DFT results

crystal & symmetry & functional & L* value & CIELAB red-green coordinate a* & b* value & C* value in CIELAB color space \\
\hline
LaPd₇Zn₅ & Imm2, orthorhombic & r2SCAN & 79 & 0.00 & 3 & 3 \\
Rh₂Au₃Zn₄ & P3̄m1, trigonal & r2SCAN & 77 & 4 & 9 & 10 \\
Mg₄RhPt₂Au & R3̄m, rhombohedral & r2SCAN & 83 & 1 & -1 & 1 \\
SrRh₄As₁₂ & Im3̄, cubic & r2SCAN & 75 & -3 & -4 & 5 \\
Ba₃Pd₄In₄ & I4̄3m, cubic & r2SCAN & 74 & -4 & 0.00 & 4 \\
Y₃RhIr₂ZnSn₂ & Amm2, orthorhombic & r2SCAN & 73 & 1 & -5 & 5 \\
La₂IrPdC & P4/mmm, tetragonal & r2SCAN & 77 & 1 & 2 & 2 \\
AsN₂Se₂ & C2/m, monoclinic & r²SCAN+rVV10 & 58 & 10 & -12 & 16 \\
SrLaPd₂In₄ & Amm2, orthorhombic & r2SCAN & 79 & -1 & -1 & 2 \\
BaCaSi & P-62m & r2SCAN & 74 & 1 & 6 & 6 \\
ErPdAl & P-62m & r2SCAN & 75 & 0.00 & 2 & 2 \\
Pd₈ZnSb₂ & C2/m, monoclinic & r2SCAN & 80 & -1 & 5 & 5 \\
YMg₃Zn₈ & R3m, rhombohedral & r2SCAN & 88 & -1 & -2 & 2 \\
Y₈As₃PS₄ & R3̄m, rhombohedral & r2SCAN & 46 & -8 & -17 & 19 \\
TiSi2-type TiGe₂ & - & r2SCAN & 77 & 0.00 & -3 & 3 \\
Y3IrPt2In3 & P-62m & r2SCAN & 73 & 4 & -5 & 6 \\
LaNiAuGa₂ & P4/nmm, tetragonal & r2SCAN & 80 & 1 & 9 & 9 \\
ScFeCo2C & P4/mmm & r2SCAN & 76 & 0.00 & 2 & 2 \\
Y₄Ni₂AlGe₄ & C2/m, monoclinic & r2SCAN & 76 & 0.00 & 2 & 2 \\
Ca₆PtZn₅ & Cmmm, orthorhombic & r2SCAN & 74 & 12 & 2 & 13 \\
Zr2Ni6Zn & C2/m & r2SCAN & 80 & 4 & 1 & 4 \\
La₂CoAl₄Ge₂ & I4/mmm, tetragonal & r2SCAN & 72 & 3 & -3 & 4 \\
LaAsSe & Cmce, orthorhombic & r²SCAN+rVV10 & 66 & 4 & 0.00 & 4 \\
Ra₂ScIrO₆ & Fm3̄m, cubic & r2SCAN & 54 & -14 & 12 & 19 \\
Ca2ScAu2 & P4/mbm & r2SCAN & 83 & 1 & -3 & 3 \\
BaCa2Ag2 & P21/m & r2SCAN & 82 & 0.00 & 10 & 10 \\
CaMgGa₂ & P4/mmm, tetragonal & r2SCAN & 89 & 0.00 & 19 & 19 \\
MgCu₄Zn₈ & I4/m, tetragonal & r2SCAN & 85 & 0.00 & -3 & 3 \\
Ca2Pd4Sn3As & P-4m2 & r2SCAN & 83 & -1 & 24 & 24 \\
Cu₂Sb & C2/m, monoclinic & r²SCAN+rVV10 & 84 & 2 & 5 & 5 \\
V₅Mo₂Ir & I4/mmm, tetragonal & r2SCAN & 81 & 3 & 3 & 4 \\
TiW5 & Cmmm & r2SCAN & 79 & 2 & 3 & 3 \\